First-principles data

Calculations on the ligand transfer F* + SiCl3(CH3) → Cl* + SiFCl2(CH3), which hands Cl to a top Al atom (originally bonded to 2 O and 2 F) on a-Al$_{2}$O$_{3}$ with 7.2 F/nm² (1.11 nm² surface cell) with ωB97M-V//r²SCAN+rVV10 (remark: not checked against measurements; one patch of a glass that a learned potential made; the surface is metastable, as it has a lower form) yield an energy of the deepest minimum found relative to the separated reactants of -1.20 eV and a reaction energy from the most strongly bound state found to the separated products of 0.90 eV.